Computed values

We ran DFT-PBEsol on Cd2Zn3S3Se2 (space group No. 44) and found that its compression modulus is 66 GPa.
We ran DFT (LDA) on MgCdHg4Te6 (space group P3m1) (+1.5% biaxial strain in the (0001) plane) and found that its calculated band gap is 0.00 eV.
When TaPt2 (space group I4/mmm) is calculated with DFT (r2SCAN), the density of electronic states g(E) within roughly 0.2 eV on either side of the Fermi level is 0.377 states/eV per atom, the average Fermi velocity is 5.534 10⁵ m/s, the Hill shear modulus is 80.07 GPa, the Hill Young's modulus E_H is 218.7 GPa, the elastic constant C11 is 322.8 GPa and the elastic constant C12 is 283.5 GPa.
We ran PET-MAD-S 1.6 (machine-learned potential) on CuInSn (space group No. 131) and found that its lowest zone-center optical phonon frequency (negative if imaginary) is 65.58 cm⁻¹.
When CN (space group No. 58) (-3% biaxial strain in the (010) plane) is calculated with mBEEF, the volume is 5.9 Å^3/atom.
When Y2MnCo2 (space group No. 71) is calculated with hybrid DFT (HSE06) (remark: doubtful), the volume is 21.2 Å^3/atom.
When Mg2Y2AgAu3 (space group I4mm) is calculated with r2SCAN+SOC, the ΔE_f is -0.66 eV/atom.
When TaNbN2 (space group No. 36) is calculated with LAK (remark: doubtful: it includes the strain energy of another functional's geometry), the ΔE_f is -1.25 eV/atom.
When Hg3Zn3S4Se2 (space group P3m1) is calculated with Stillinger-Weber (force field), the lowest zone-center optical phonon frequency (negative if imaginary) is 28.92 cm⁻¹.
We ran DFT-PBEsol on Cd5OSe4 (space group No. 119) and found that its ΔE_f is -0.61 eV/atom.
When Ca3NbSn2O9 (space group No. 164) is calculated with AM05, the ΔE_f is -2.28 eV/atom.
When Cd3Te2Se (space group No. 8) is calculated with bond-order (force field), the Γ-point frequency of the computational cell's topmost phonon branch is 211.8 cm⁻¹ and the E_mix (ref. CdSe and CdTe, both R3m) is 10.57 meV/atom.
When Sc2InAlN4 (space group No. 6) is calculated with DFT (r2SCAN), the static ε_r is 12.2.
When Ag3CoAl4 (space group No. 123) is calculated with hybrid DFT (HSE06), the volume is 15.3 Å^3/atom.
We ran hybrid DFT (HSE06) on Zr2PtH2 (space group I4/mmm) and found that its lowest zone-center optical phonon frequency (negative if imaginary) is 107.2 cm⁻¹.
When Y2ScAg (space group No. 99) is calculated with PET-OMat-S (machine-learned potential), the volume is 26.5 Å^3/atom.